Simulation summary

transition-state theory on optB88-vdW//r2SCAN+rVV10 predicts that the reaction [C2H2N3]* + Ru(tmm)(CO)3 → [C2H2N3]Ru(tmm)(CO)2* + CO (Ru(tmm)(CO)3 = tricarbonyl(trimethylenemethane)ruthenium) at a full inhibitor layer of 1,2,4-triazole (bound by triazole + OH* → C2H2N3* + H2O; 3.4 per nm²), less one molecule per cell, on amorphous SiO2 film surface with an areal OH density of 4.1/nm² (cell footprint 1.45 nm², gas pressure set to 10 Pa) (remark: not checked against measurements; from a constrained structure, not a true saddle; one patch of a glass that a learned potential made; the slab has a lower form; with estimated vibrations) has an Arrhenius Ea of the reaction from the adsorbed state at 250 °C of 1.91 eV, a decadic logarithm of the rate coefficient in s⁻¹ for reaction out of the adsorbed state at 250 °C of -5.6, a log10 of the reverse rate constant in s⁻¹ at 250 °C of 4.1 and a log10 of the fraction of impinging molecules that react at 250 °C of -16.1.
transition-state theory on rev-vdW-DF2//r2SCAN+rVV10 gives RuO4 adsorbed on a full inhibitor layer of hexafluoroacetylacetone (enol) (bound by Hhfac → C5HO2F6* + ½ H2; 2.7 per nm²), less one molecule per cell, on clean (111) surface of copper (cell footprint 1.48 nm², gas pressure set to 10 Pa) (remark: not checked against measurements; with estimated vibrations) a log10(θ) at adsorption-desorption equilibrium for the intact molecule, 250 °C, reactions ignored of 0.0.
PBEsol ΔSCF on r2SCAN+rVV10 geometries gives an O atom (bonded to C and Si) of intact adsorbed Si(OEt)4 on pristine molybdenum (110) substrate (coverage = 0.89/nm2) (remark: its lab check passed, but had no case like this; partly dissociated, with a bond stretched by over 18%; the hole is probably overscreened in this small cell) an O 1s binding energy (referenced to the Fermi level, calibrated to one measured line) of 532.27 eV.
r2SCAN predicts that an O atom (bonded to 1 In and 3 Zn; 3.46 Å from the defect) at an O vacancy (charge +2; the missing O was bonded to 3 In and 1 Zn; nearest metals Zn at 2.1 Å, In at 2.4 Å, In at 2.6 Å, In at 2.7 Å and Zn at 2.8 Å) in non-crystalline In-Zn oxide of metal composition In:Zn = 1:1 (remark: such values missed their lab check; a learned potential made the glass) has a ¹⁷O quadrupolar coupling constant C_Q of -1.59 MHz and an asymmetry parameter η of the electric field gradient tensor of 0.38.